Simulation summary

NaBaCoH6 [F-43m, No. 216] (+1.12% shear, axes [110] and [001]) was studied in rSCAN, where its theoretical direct gap E_g,dir equals 2.466 eV.